Calculated properties

According to r²SCAN+rVV10, polar orthorhombic (Pca21) Hf0.5Zr0.5O2 with Mg on 3.12% of the cation sites and compensating vacancies on 1.56% of the O sites (clamped to the polar phase's (001) plane at 0% biaxial strain, in its own lowest orientation, one quasi-random Zr16Hf15MgO63 cell) has an effective coordination number (ECN) of Mg of 5.5, a mean bond length of magnesium atoms of 2.106 Å, an effective coordination number (ECN) of Hf of 6.7, a mean bond length of hafnium atoms of 2.128 Å, an effective coordination number (ECN) of Zr of 6.7 and a mean bond length of zirconium atoms of 2.143 Å. At the r²SCAN+rVV10 level, ZrO2:Mg (Pca2₁, 3.12% cation-site substitution, 1.56% of O sites vacant for charge balance) ((111)-oriented film at -3% biaxial strain, single Zr31MgO63 special quasirandom structure) shows an effective coordination number (ECN) of Mg of 5.5, a mean bond length of magnesium atoms of 2.072 Å, an effective coordination number (ECN) of Zr of 6.7, a mean bond length of zirconium atoms of 2.122 Å, an effective coordination number (ECN) of O of 3.4 and a mean bond length of oxygen atoms of 2.121 Å. At the r²SCAN+rVV10 level, HfO2:Mg (Pca2₁, 3.12% cation-site substitution, 1.56% of O sites vacant for charge balance) ((001)-oriented film at -2% biaxial strain, single Hf31MgO63 special quasirandom structure) shows an effective coordination number (ECN) of Mg of 5.7, a mean bond length of magnesium atoms of 2.090 Å, an effective coordination number (ECN) of Hf of 6.7, a mean bond length of hafnium atoms of 2.112 Å, an effective coordination number (ECN) of O of 3.4 and a mean bond length of oxygen atoms of 2.110 Å.